Calculated properties

Compound, Space group, Method, Mixing energy relative to TiCo2Ge and ZrCo2Ge in the Fm-3m structure [meV per atom], ν_VRH, Longitudinal sound velocity v_l (polycrystalline) [km/s], Polycrystalline shear wave velocity [km/s], Θ_D (elastic) [K]
Co6Ti2ZrGe3, Immm, PBEsol, 9.121, 0.322, 6.049, 3.097, 445.4